First-principles data

Formula & System & Method & Remark & ¹⁷O quadrupolar coupling constant C_Q [MHz] \\
\hline
InGaZnO$_{4}$ (amorphous, low density, 5.53 g/cm³) & O atom (bonded to 2 Ga and 1 Zn; 3.18 Å from the defect) at interstitial H (charge +1; as a hydroxyl; nearest metals Ga at 2.4 Å, Ga at 2.6 Å, Zn at 2.6 Å, Zn at 2.9 Å and Ga at 3.0 Å) & LAK on r2SCAN geometries & such values missed their lab check; a learned potential made the glass & 5.15 \\